Calculated properties

| compound | space group | system | theory | remark | result |
|---|---|---|---|---|---|
| VZr$_{3}$O$_{8}$ | No. 221 | at 4 GPa | DFT-LDA | - | density of states N(E) averaged over approximately E$_{F}$ ± 0.4 eV 0.212 states/eV per atom; spin polarization near the Fermi level 99.44 %; highest spin magnetic moment among all atomic sites 1.019 μB |
| W$_{5}$Hf$_{3}$N$_{8}$ | No. 25 | lattice parameters set to Hf$_{3}$Nb$_{5}$N$_{8}$ values | GGA-PBEsol | - | density of states N(E) averaged over approximately E$_{F}$ ± 0.4 eV 0.293 states/eV per atom |
| VBiAs$_{2}$Br$_{2}$ | No. 25 | - | PBE+D3(BJ) | doubtful | density of states N(E) averaged over approximately E$_{F}$ ± 0.4 eV 0.422 states/eV per atom; highest spin magnetic moment among all atomic sites 2.169 μB |
| TaTi$_{2}$HfSi$_{8}$ | No. 6 | - | GGA-PBEsol | - | density of states N(E) averaged over approximately E$_{F}$ ± 0.4 eV 0.369 states/eV per atom |